First-principles data

[r2SCAN on r2SCAN+rVV10 geometries] fluorinated bixbyite Y₂O₃(111) at a bridging F coverage of 3.1 nm⁻², surface Y atom (bonded to 5 O, and to F of the adsorbate; 1.5 Å below the adsorbate-free surface's top heavy atom) beside reacted hexafluoroacetylacetone (enol) (split into C5HF6O2 (on Y) and H (on O)), adsorbed at an areal density of 0.52/nm² (remark: other products may be lower): Bader charge of Y (ground state) = 2.21 e, Bader charge of Y (with the core hole, counting its charge) = 2.52 e